Computed values

| Crystal | Space group | Functional | Result | experimental value |
|---|---|---|---|---|
| Li2SO4·H2O | P21 | r²SCAN | density ρ 2.08 g/cm3; energy above the lowest-energy combination of other phases -2 meV/atom; cohesion energy 4.24 eV/atom | density = 2.06 g/cm³ (monoclinic) |
| CoBe3Al2 | R3m | r²SCAN | density ρ 3.77 g/cm3; energy above the lowest-energy combination of other phases 216 meV/atom; cohesion energy 3.98 eV/atom; DOS at the Fermi level 0.27 per eV per atom | - |